DFT results

Crystal  Space group  Case  Method  Remark  Mean electron effective mass [m_e]
Ba2NF  #164  (0001) in-plane biaxial strain of +4.5%  DFT (PBE)  -  0.31
KScZr2O6  Pmm2  -  DFT (PBEsol)  -  0.71
LiBiSCl2  #63  -  r²SCAN+D3(BJ)  -  0.42
Li5PS4Cl2  Amm2  -0.75% uniaxial strain along [010]  rev-vdW-DF2  -  1.27
Hf3ZrO8  #25  -  DFT (PBE)  -  1.02
Sr3ReH7  #194  -  RPBE  -  1.01
MgZn7S6Se2  #156  (0001) in-plane biaxial strain of +3%  DFT (PBEsol)  -  0.15
Hg2SO4 (mercurous sulfate)  #13  -  r²SCAN+D3(BJ)  -  0.38
Ta3VS10  #81  -  DFT (PBE)  doubtful: it relaxed to a cell whose proportions differ from the given one's by over 8%  1.04
MgZn2O3  #12  (001) in-plane biaxial strain of +1.5%  DFT (PBEsol)  -  0.22
2H-tungsten diselenide  -  (0001) in-plane biaxial strain of +0.75%  DFT-LDA  -  0.47
Cd3ZnTe2Se2  #6  (001) in-plane biaxial strain of -2.25%  PBE+D4  -  0.06